Q: What does DFT-LDA give for berlinite AlPO4 (P3121) (-1% biaxial strain in the (0001) plane)?
A: The theoretical E_g^dir is 5.391 eV.